Calculated properties

Pd₅Al₃ (Pbam, orthorhombic), Pt(Pd) defect (next to 5 Al and 7 Pd), substitution level 1/20 | rMS-RPBEl | DOS near E_F (about ±0.4 eV): 0.323 states/eV per atom
MgZn3La4Sn4 (C2/m) | r2SCAN | K_0: 56 GPa
B2 TiRu, Au(Ru) defect, substitution level 1/16 | HSE12 | DOS near E_F (about ±0.4 eV): 0.262 states/eV per atom
Cd₂SnSiO₆ (R3, rhombohedral) | HSE06 | unit-cell parameter a: 5.201 Å | unit cell dimension c: 14.86 Å
CuHg₂BS₄ (I4̄, tetragonal), (100)-oriented surface, 13.6 Å thick film | r2SCAN | ionisation energy: 5.78 eV
RbAgC2 (P4/mmm), (110) surface, 18.9 Å film | BLYP | ionisation energy: 4.79 eV
Ag₂HgO₄ (I4₁/a, tetragonal), V(Ag) (q = 0) defect, 28-atom supercell | PBE0 (remark: doubtful) | calculated largest E_g near the Fermi energy: 1.318 eV | calculated E_gap (HOMO-LUMO): 1.318 eV
Zr₃CN₂ (P6̄m2, hexagonal), P(C) defect, substitution level 1/6 | r2SCAN | DOS near E_F (about ±0.4 eV): 0.265 states/eV per atom